r²SCAN with HSE06 band edges gives InGaAs2 (001) covered by NbSi2 (remark: this method failed a lab check: a barrier's change between two contacts on one III–V crystal; this method failed a lab check: a barrier's change between two nitrides or other such compounds on Si or Ge) an n-type Schottky barrier of -0.230 eV and a p-type Schottky barrier of 0.749 eV.
r²SCAN+rVV10 gives SrZnF4 (001) [I41/a] on SrMnO3 (100) [Pm-3m] an interface separation energy of 1.73 J m⁻², a closest atomic contact across the interface of 1.86 Å and an interface dipole (ID) of 1.21 eV.
r²SCAN+rVV10 with HSE06 band edges predicts that P212121 BaSiO3(001) on P42/mnm SnO2(101) has a hole barrier from BaSiO3 into SnO2 of -0.656 eV and an electron barrier from SnO2 into BaSiO3 of 2.95 eV.
r²SCAN gives Cu with Al in solid solution (600 K) a ΔG_seg (bulk → GB) of -0.137 eV, a strongest segregation energy of -0.232 eV and a solute-induced volume change ΔV per solute atom of 2.64 Å3.
r²SCAN+rVV10 gives P21/m ZrS3(001) on F-43m YNiSb(110) an interface separation energy of 1.28 J m⁻², a closest atomic contact across the interface of 2.23 Å and an interface dipole (ID) of 1.34 eV.
r²SCAN+rVV10 gives Ba3SiO5 (112) [I4/mcm] on ZrO2 (110) [Pca21], coincidence cell 2 an interface separation energy of 1.32 J m⁻², a closest atomic contact across the interface of 2.02 Å and an interface dipole (ID) of -2.14 eV.
r²SCAN+rVV10 gives F-43m CdS(100) on Cmc21 Cs2Se3(010) an interface separation energy of 0.552 J m⁻², a closest atomic contact across the interface of 2.78 Å and an interface dipole (ID) of 2.65 eV.
r²SCAN+rVV10 with HSE06 band edges gives the Sc2O3 (110) [Ia-3]/BN (110) [F-43m] interface a hole barrier from Sc2O3 into BN of -1.91 eV and an electron barrier from BN into Sc2O3 of -2.01 eV.